1. Sc<sub>2</sub>Co<sub>3</sub>Si(10-12) (space group P6<sub>3</sub>/mmc), non-spin-polarized: DFT (PBEsol) surface energy γ 2.14 J/m^2
2. Sc2Rh5AlB2 (space group P4/mbm), compare: elements: RPBE V<sub>0</sub> (RPBE) 13.57 Å³ per atom, energy of formation E<sub>f</sub> at the RPBE level -0.929 eV per atom
3. Pd<sub>3</sub>H<sub>2</sub> (space group P-3m1): r2SCAN meta-GGA bulk elastic modulus 165 GPa
4. MgSe (space group P4<sub>2</sub>/mnm): r2SCAN meta-GGA mean atomic volume 27.4 Å³ per atom
5. LiPd4Be3 (space group Im-3m): r2SCAN meta-GGA net magnetic moment μ 0.00 μB/atom
6. K<sub>4</sub>Mg<sub>2</sub>OsTaO<sub>6</sub>F<sub>6</sub> (space group P4/nmm): r²SCAN+rVV10 maximum magnetic moment on an individual atom 1.14 Bohr magnetons, saturation magnetisation μ_0M_s 0.00 T, energy of the lowest non-ferromagnetic order relative to the ferromagnetic state -179 meV per magnetic atom
7. In<sub>2</sub>Sn<sub>2</sub>S<sub>5</sub> (space group C2/m): r²SCAN+rVV10 D<sub>calc</sub> 4.84 g/cm³, decomposition energy (negative if stable) 73 meV per atom, cohesion energy 3.66 eV per atom
8. Mn<sub>3</sub>SiSe<sub>5</sub> (space group P-1): r²SCAN+rVV10 net magnetic moment μ 0.00 μB/atom
9. NaCr3O8 (space group P21/c): r²SCAN+U D<sub>calc</sub> 3.24 g/cm³
10. Cu<sub>2</sub>Mg<sub>4</sub>V<sub>2</sub>O<sub>11</sub> (space group C2/m): HSE06 hybrid DFT net magnetic moment μ 0.00 μB/atom
11. CdGa2SnSb4 (space group I-4), start: HSE06: G₀W₀@HSE06 with spin-orbit coupling G₀W₀ margin of the topological class 0.05 eV, E<sub>inv</sub> (G0W0, negative for inverted bands) 0.05 eV
12. Mn4Ir2Zn2C (space group P4/mmm): r2SCAN meta-GGA net magnetic moment μ 1.50 μB/atom